## bare Ru(0001), reaction HfCp2Cl2 → C10H9Cl2Hf* + H* (by C-H scission; HfCp2Cl2 = dichlorobis(cyclopentadienyl)hafnium) at a full inhibitor layer of butanethiol (bound by BuSH → C4H9S* + ½ H2; 5.7 per nm²), less one molecule per cell,, 1.57 nm² cell
r2SCAN+rVV10 results
remark: an unconfirmed saddle
Bader charge of the reacting Ru atom at the transition state: 0.10 e
Bader charge of the reacting C atom at the transition state: -0.19 e
Bader charge of the reacting H atom at the transition state: -0.01 e